{"formula": "Ga₄Al₄P₅As₃", "sg": "Cm, #8", "case": "Hᵢ×, 32-atom supercell, referenced to the pure elements", "xc": "PBEsol", "remark": "doubtful", "E_form [eV]": 1.8}
{"formula": "Ge₃C", "sg": "P3m1, #156", "case": "V_Ge× (site 4 of 6), 32-atom host supercell", "xc": "GFN1-xTB (tight binding)", "near-Fermi-level density of states (DOS, window half-width ≈ 0.4 eV) [states/eV per atom]": 0.180}
{"formula": "CsRbPtCl₃Br₃", "sg": "R3m, #160", "xc": "HSE06@PBE", "calculated band gap Eg [eV]": 2.8}
{"formula": "manganese zinc sulfide MnZnS₂", "case": "(110) slab, ~7 Å thick ({100} of the parent cubic lattice)", "xc": "HSE06", "calculated band gap Eg [eV]": 0.0}
{"formula": "SnGe5N8", "sg": "R-3m", "case": "C substituting for N (next to 4 Ge), 1 in 16", "xc": "SevenNet-l3i5 (machine-learned potential)", "ΔE_sub [eV]": 1.9}
{"formula": "TaNbO5", "sg": "P21/m", "case": "(010) surface, 5.8 Å film", "xc": "PBE", "average distance from each atom to its closest neighbor [Å]": 1.875, "distance between the top and bottom atomic planes of the slab [Å]": 5.158, "shortest interatomic distance [Å]": 1.803}
{"formula": "GeSiO4", "sg": "Pmn21", "case": "(100) surface, 8.3 Å film", "xc": "HSE06@PBE", "calculated band gap Eg [eV]": 3.0}
{"formula": "CaV2O6", "sg": "C2/m", "case": "(010) surface, 3.7 Å film", "xc": "PBE", "E_surf [J m⁻²]": 0.3}
{"formula": "Nb₂C (niobium hemicarbide)", "sg": "P3̄m1, #164", "case": "N_C, 11.1% N doping", "xc": "PBEsol", "cell length a [Å]": 3.107, "c [Å]": 4.935, "average distance from the dopant site to its 6 nearest neighbors [Å]": 2.170, "volume change per atom [%]": -0.293}
{"formula": "ordered RhSi₀.₅Ge₀.₅(010) surface", "sg": "Pmc2₁, #26", "case": "thickness t = 6.4 Å", "xc": "r2SCAN", "calculated band gap Eg [eV]": 0.0}
{"formula": "cadmium gallium oxide spinel", "case": "V_O×, 28-atom supercell, referenced to the pure elements", "xc": "AM05", "remark": "doubtful: it includes the strain energy of another functional's geometry", "E_form [eV]": 3.8}
{"formula": "InAlAsBi(112̄0) surface", "sg": "R3m, #160", "case": "thickness t = 11.2 Å", "xc": "RPBE", "conduction band minimum below the vacuum level [eV]": 3.8}
{"formula": "hafnium titanium nitride HfTiN", "sg": "Pmn2₁, #31", "case": "(100) surface plane, thickness t = 7.9 Å", "xc": "PET-MAD-S 1.6 (machine-learned potential)", "E_surf [J m⁻²]": 2.6}
{"formula": "Cs₂SnBr₃I₃", "sg": "Fmm2, #42", "case": "S_I (site 2 of 2), 8.33% S doping", "xc": "PBE", "average distance from the dopant atom to the nearest neighboring atom [Å]": 2.456, "volume change per atom [%]": 0.169}
{"formula": "K₃B₂Ta₃O₁₂", "sg": "P6̄2m, #189", "case": "Ni_B, 1/4 substitution", "xc": "LDA+U", "remark": "doubtful", "calculated maximum gap around the Fermi energy [eV]": 1.564, "expt.": "undoped K3B2Ta3O12 (P-62m): band gap = 4.1 eV (powder, solid-state synthesis, later study)"}
{"formula": "Hg₃Zn₂SeTe₄(112̄0) surface", "sg": "R3m, #160", "case": "thickness t = 8.8 Å", "xc": "PBEsol", "E_surf [J m⁻²]": 0.1}
{"formula": "hcp elemental ruthenium", "sg": "P6₃/mmc, #194", "case": "Ruᵢ×, 36-atom supercell, referenced to the pure elements", "xc": "PBEsol", "E_form [eV]": 10.4}
{"formula": "CdI2-type platinum(IV) selenide", "case": "2D sheet, 4 monolayers", "xc": "PBE+D3(BJ)", "energy of cleavage [J m⁻²]": 0.7}
{"formula": "Ge2Si7C3", "sg": "Cm", "case": "As substituting for Ge (4-fold site), 1 in 6", "xc": "r2SCAN", "cell length a [Å]": 12.93, "b [Å]": 3.502, "c [Å]": 8.529, "average distance from the dopant site to its 4 nearest neighbors [Å]": 2.368, "volume change per atom [%]": 0.201}
{"formula": "lithium magnesium arsenide LiMgAs", "sg": "P4/nmm, #129", "case": "(100) surface plane, thickness t = 7.9 Å", "xc": "PBE+D3(BJ)", "conduction band minimum below the vacuum level [eV]": 3.3}
{"formula": "HfTa2Mo3C6", "sg": "Pm", "xc": "LDA", "near-Fermi-level density of states (DOS, window half-width ≈ 0.4 eV) [states/eV per atom]": 0.406}
{"formula": "NbC (columbium carbide)", "sg": "P6₃/mmc, #194", "case": "(101̄0) surface plane, thickness t = 8.1 Å", "xc": "PBE", "near-Fermi-level density of states (DOS, window half-width ≈ 0.2 eV) [states/eV per atom]": 0.487}
{"formula": "In4Br3Cl", "sg": "Cm", "xc": "PBE", "B0 [GPa]": 11}
{"formula": "intermetallic Cu₃Al₂(001) surface", "sg": "C2/m, #12", "case": "thickness t = 15.5 Å", "xc": "r2SCAN", "remark": "doubtful: it includes the strain energy of another functional's geometry", "E_surf [J m⁻²]": 1.6}